Computed values

CaIrO4 (C2/c, #15) by vdW-DF-C09 (remark: doubtful: it includes the strain energy of another functional's geometry) -> formation energy from the elements -1.68 eV/atom
Sc4GeS3 (I4/mmm) by DFT-HSE06 (remark: doubtful: it includes the strain energy of another functional's geometry) -> formation energy from the elements -1.81 eV/atom
Ti2Si (P63/mmc) by mBEEF (remark: doubtful: it includes the strain energy of another functional's geometry) -> formation energy from the elements -0.59 eV/atom
LaAlNb2O8 (P2, #3) by DFT-HSE06 -> formation energy from the elements -3.02 eV/atom
Mg5In2Ga (I4/mmm, #139) by DFT-PBEsol -> formation energy from the elements -0.09 eV/atom
LaYAgCu (F-43m) by r2SCAN+SOC -> formation energy from the elements -0.20 eV/atom
SrRuP2O8 (C2/m, #12) by MACE-MPA-0 (machine-learned potential) -> formation energy from the elements -2.28 eV/atom
Sc2SbS (R3m, #160) by r2SCAN+SOC -> formation energy from the elements -1.53 eV/atom
Sc2V3O8 (C2/m) by DFT-PBEsol -> formation energy from the elements -2.89 eV/atom
In4GaAs5 (I-4, #82) by DFT (LDA) (remark: doubtful: it includes the strain energy of another functional's geometry) -> formation energy from the elements -0.23 eV/atom
andalusite (Al2SiO5) by PBEsol+D3(BJ) (remark: doubtful: it includes the strain energy of another functional's geometry) -> formation energy from the elements -3.08 eV/atom; vs measured: formation enthalpy -2591.9 kJ/mol (andalusite, 298 K, calorimetry)
Ag5Ga4 (I4/mmm, #139) by GAM (remark: doubtful: it includes the strain energy of another functional's geometry) -> formation energy from the elements -0.07 eV/atom
Zr3Zn4In2 (C2/m, #12) by DFT-PBEsol -> formation energy from the elements -0.32 eV/atom
MoVSe4 (Pm, #6) by rev-vdW-DF2 -> formation energy from the elements -0.68 eV/atom
InGaS3 (P6_1, #169) by PBEsol+D3(BJ) (remark: doubtful: it includes the strain energy of another functional's geometry) -> formation energy from the elements -0.75 eV/atom
Zr6C5 (C2/m) by mBEEF (remark: doubtful: it includes the strain energy of another functional's geometry) -> formation energy from the elements -0.97 eV/atom
In3GaSe3S (Pm), sheet, 1 layer by SevenNet-l3i5+D3(BJ) (machine-learned potential) -> formation energy from the elements -0.47 eV/atom
YI3 (R-3) by r2SCAN+rVV10 (remark: doubtful: it includes the strain energy of another functional's geometry) -> formation energy from the elements -1.92 eV/atom; vs measured: formation enthalpy -580 kJ/mol (298 K)
Sc2AlIn3Te8 (C2/m, #12) by BEEF-vdW (remark: doubtful: it includes the strain energy of another functional's geometry) -> formation energy from the elements -0.57 eV/atom
Ti2Ru3Sb2 (R3m, #160) by DFT-r2SCAN -> formation energy from the elements -0.65 eV/atom
InSb3Te6 (Pm, #6) by rev-vdW-DF2 -> formation energy from the elements -0.16 eV/atom
Np2Ni2In (P4/mbm, #127) by DFT-PBEsol (remark: not the ground state) -> formation energy from the elements 0.20 eV/atom
Pb4Sn4S2TeSe5 (Pm, #6) by DFT-PBEsol -> formation energy from the elements -0.47 eV/atom
BaPtPdAl2 (Cmme, #67) by MACE-MPA-0 (machine-learned potential) -> formation energy from the elements -0.81 eV/atom
Co4Pd3Pt2Ni4 (Cm, #8) by PET-OMat-S (machine-learned potential) -> formation energy from the elements 0.01 eV/atom
Ge7Si5C2 (R3m, #160) by DFT-r2SCAN -> formation energy from the elements 0.36 eV/atom
CaHfNi2 (P4/mmm, #123) by DFT-HSE06 (remark: doubtful: it includes the strain energy of another functional's geometry) -> formation energy from the elements -0.28 eV/atom
TiCo2Al2 (I4mm, #107) by DFT-HSE06 (remark: doubtful: it includes the strain energy of another functional's geometry) -> formation energy from the elements -0.33 eV/atom
Y2RhSn (P2_1/m, #11) by vdW-DF3-opt1 (remark: doubtful: it includes the strain energy of another functional's geometry) -> formation energy from the elements -0.82 eV/atom
BaIrSnGe (P4/nmm, #129) by OFR2 (remark: doubtful: it includes the strain energy of another functional's geometry) -> formation energy from the elements -0.58 eV/atom
MnNi4Ge (C2/m, #12) by DFT-r2SCAN -> formation energy from the elements -0.19 eV/atom
HfTi2GeO8 (Immm, #71) by DFT-HSE06 -> formation energy from the elements -2.87 eV/atom